Simulation summary

non-crystalline HfO₂ with an areal fluorine density of 6.7 atoms nm⁻², full inhibitor layer of (dimethylamino)trimethylsilane (bound by SiMe3(NMe2) + F* → C2H6N* + SiC3H9F), surface cell area 1.19 nm², 2.5 molecules nm⁻² by optB88-vdW//r²SCAN+rVV10 (remark: r2SCAN+rVV10 missed its lab check on layers' densities and losses; another form might fill its gaps; one patch of a glass that a learned potential made; the slab has a lower form; this layer may not form) -> mean ΔE_rxn per molecule -0.19 eV, reaction energy of re-inserting the least stable molecule into the layer -0.08 eV